B2Al2NP3 (P3m1)
functional: r2SCAN
isotropic shear modulus μ (Hill approximation): 93.15 GPa
Young's modulus (Voigt–Reuss–Hill average): 227.5 GPa
elastic modulus C11: 267.3 GPa
elastic modulus C12: 58.64 GPa
elastic modulus C13: 51.54 GPa
elastic modulus C33: 378.4 GPa

Ag2Ge4O9 (Pca21)
functional: SevenNet-0 (machine-learned potential)
wavenumber of the lowest-lying optical phonon at the Brillouin zone centre (negative if imaginary): 15.86 cm⁻¹

ZrHf3Sb4O2 (Amm2)
functional: rSCAN
density of states within about 0.2 eV of the Fermi energy: 0.143 states/eV per atom

Mg4HgSSe4 (R3m)
functional: PBEsol
calculated minimum direct energy gap: 0.783 eV

AuBe5-type Ni5U, (111) in-plane biaxial strain of +3%
functional: r2SCAN
elastic strain energy: 21.90 meV per atom
mean biaxial stress (tension positive): 8.994 GPa

IrRu5 (Cmmm), -1% biaxial strain in the (001) plane
functional: LDA
density of states within about 0.2 eV of the Fermi energy: 0.989 states/eV per atom

AuIr5 (P4/mmm)
functional: r2SCAN
calculated density: 21.62 g/cm³
mean distance to the closest neighbouring atom: 2.695 angstrom
length of lattice vector a: 2.745 angstrom
unit-cell edge length c: 11.80 angstrom
average of the 12 shortest interatomic distances from the Au site: 2.836 angstrom

InGa3PNBi2 (Pmm2)
functional: PBEsol
density of states within about 0.2 eV of the Fermi energy: 0.226 states/eV per atom

Cu4Ti3 (I4/mmm), -0.8% uniaxial deformation along [001]
functional: PBEsol
net magnetic moment μ: 0.05 μB per atom

TaSiGe (P3112), -0.8% uniaxial deformation along [0001]
functional: PBEsol
density of states within about 0.2 eV of the Fermi energy: 0.347 states/eV per atom
elastic strain energy: 1.301 meV per atom
uniaxial tensile stress (negative in compression): -3.557 GPa

Co7Mo3W2Nb (R3m)
functional: mBEEF
net magnetic moment μ: 0.75 μB per atom

GaZnV (P63/mmc)
functional: LDA
density of states within about 0.2 eV of the Fermi energy: 0.707 states/eV per atom
spin polarisation in the vicinity of the Fermi level: 39.00 %
largest on-site spin moment: 0.822 μB